Calculated properties

MgCdZnO₃ (R3m, rhombohedral) was studied in GGA-PBEsol, where its calculated band gap equals 0.56 eV.
Within r2SCAN-L, ordered Sn₀.₁Si₀.₃Ge₀.₆ (Cm, monoclinic) is found to have a calculated band gap of 0.45 eV.
Within HSE, LuSb₂O₄Cl (P4/mmm, tetragonal) is found to have a calculated band gap of 1.78 eV.
BaSrGa2Ge2 (P4mm) was studied in HSE, where its calculated band gap equals 0.00 eV.
Within DSH, Mg2CdZnS4 (P-4m2) is found to have a calculated band gap of 4.24 eV.
Zn₂Hf₂BiSb (Imma, orthorhombic) was studied in r²SCAN, where its calculated band gap equals 0.00 eV.
Within SCAN+rVV10, BN (F4̄3m, cubic) (+4.5% shear deformation between [110] and [001]) is found to have a calculated band gap of 4.75 eV. When unstrained BN (zincblende, F-43m) is measured, the band gap is 6.4 eV (300 K, indirect).
NaCl-type CdS (ε_biax = +2% in the (001) plane, all other strains zero) was studied in SCAN0, where its calculated band gap equals 2.03 eV. In experiments on unstrained CdS (hexagonal (greenockite)), the band gap is 2.42 eV (direct).